DFT results

With PBEsol, we obtain for Hf$_{3}$CuAl$_{3}$Si$_{2}$ (space group P-62m, No. 189) a lowest zone-center optical phonon frequency (negative if imaginary) of 99.82 1/cm.

With PBEsol, we obtain for CsSrAs (space group P4/nmm) a lowest zone-center optical phonon frequency (negative if imaginary) of 29.95 1/cm.

With HSE06+D3, we obtain for ZrTeS$_{4}$ (space group P2/m, No. 10) (+1.8% shear strain between [100] and [010]) a theoretical band gap of 1.5 eV.

With optB88-vdW, we obtain for Li2PbGeS3Se (space group Cm) a theoretical band gap of 1.9 eV.

With PBEsol, we obtain for ZrCu2Ni2Ga (space group Imm2) an electronic DOS in a window of about ±0.4 eV centered on the Fermi energy of 0.582 states/eV per atom, a shear modulus (VRH average) of 62.44 GPa, a polycrystalline Young's modulus (Hill) of 167.0 GPa, a frequency of the highest optical mode at Γ in the computed cell of 374.8 1/cm, a Hill-averaged Poisson ratio of 0.337 and a polycrystalline longitudinal sound velocity of 5.428 km s⁻¹.

Calculations on TiAgZnGa (space group Pmmm) with HSE06 (remark: doubtful: it includes the strain energy of another functional's geometry) yield an E$_{form}$ of -0.2 eV/atom.

With SevenNet-0 (machine-learned potential), we obtain for PdCo2Sn4 (space group R-3m) an E$_{form}$ of -0.2 eV/atom.

With CHGNet 0.3.0 (machine-learned potential), we obtain for NbSnO$_{4}$ (space group P2$_{1}$3, No. 198) a polycrystalline longitudinal sound velocity of 3.010 km s⁻¹, a transverse sound velocity v$_{t}$ of the polycrystalline aggregate of 1.823 km s⁻¹ and a Θ$_{D}$ (elastic) of 230.9 K.

Calculations on LuRu$_{2}$P$_{2}$ (space group I4/mmm, No. 139) with MS-PBEl yield an electronic DOS in a window of about ±0.2 eV centered on the Fermi energy of 0.347 states/eV per atom.

With r2SCAN+D3(BJ), we obtain for InGaSeTe (space group P3m1) (-0.5% biaxial strain in the (0001) plane) a lattice strain Δd/d$_{0}$ of the (0001) planes of 0.291 %.

Calculations on CuZnInSe3 (space group Cm) with PBEsol (remark: without LO-TO splitting) yield a highest optical phonon frequency at Γ of 226 1/cm.

Calculations on ordered Mg$_{0.4}$Zn$_{0.6}$O (space group I-4m2, No. 119) (-1% biaxial strain in the (001) plane) with PBEsol yield a lowest zone-center optical phonon frequency (negative if imaginary) of 71.60 1/cm, a lattice thermal conductivity (κ$_{xx}$ + κ$_{yy}$ + κ$_{zz}$)/3 at 300 K of 27.73 W/m·K, a κ$_{L}$ perpendicular to c at 300 K of 32.46 W/m·K and a directionally averaged lattice thermal conductivity at 300 K without isotope scattering of 29.74 W/m·K.

Calculations on Ti$_{4}$Mo (space group C2/m, No. 12) with EAM (force field) (remark: without LO-TO splitting) yield a highest optical phonon frequency at Γ of 294 1/cm.

Calculations on NbTa2Mo3 (space group Amm2) with HISS yield a theoretical band gap of 0.0 eV.

With LDA, we obtain for ordered In$_{0.5}$Ga$_{1.5}$O$_{3}$ (space group Cm, No. 8) (remark: doubtful: it includes the strain energy of another functional's geometry) an E$_{form}$ of -2.0 eV/atom.

With r²SCAN, we obtain for KNa$_{2}$H$_{3}$ (space group Immm, No. 71) a cell parameter a of 3.688 Å, a lattice constant b of 4.700 Å, a lattice parameter c of 11.91 Å, a theoretical density of 1.417 g/cc, a mean nearest-neighbour distance of 2.383 Å and an average distance between K and its 8 nearest neighbours of 2.977 Å.

Calculations on Pt$_{2}$Ag (space group I4/mmm, No. 139) with r²SCAN yield a theoretical density of 17.37 g/cc, a mean nearest-neighbour distance of 2.759 Å, a cell parameter a of 2.759 Å, a lattice parameter c of 12.51 Å and an average distance from the Ag site to its 12 nearest neighbors of 2.846 Å.

With optB86b-vdW, we obtain for LaTiIr$_{2}$Ga (space group I-4m2, No. 119) an electronic DOS in a window of about ±0.2 eV centered on the Fermi energy of 0.830 states/eV per atom.

Calculations on AgIn2NiBi2 (space group F222) with LDA yield an electronic DOS in a window of about ±0.4 eV centered on the Fermi energy of 0.485 states/eV per atom.

Calculations on Rb$_{2}$GeClBr$_{3}$ (space group Immm, No. 71) with HSE06 (remark: without LO-TO splitting) yield a highest optical phonon frequency at Γ of 124 1/cm.

Calculations on ordered Mg$_{0.5}$Cd$_{0.5}$Se$_{0.5}$Te$_{0.25}$S$_{0.25}$ (space group P1, No. 1) with PBEsol yield an E$_{form}$ of -0.8 eV/atom.

Calculations on RbPbIrH$_{6}$ (space group P3m1, No. 156) with LDA yield a CBM effective mass of 0.76 mₑ.

Calculations on CH$_{4}$ (space group I-43m, No. 217) (at 1 GPa) with PBEsol+D3(BJ) yield an atomic volume of 8 Å³ per atom.

With r²SCAN, we obtain for brownmillerite Sr$_{2}$In$_{2}$O$_{5}$ (space group Ima2, No. 46) (+2.4% biaxial strain in the (100) plane) a first-shell In bond distance (max.) of 2.233 Å and a lattice strain Δd/d$_{0}$ of the (100) planes of -2.361 %.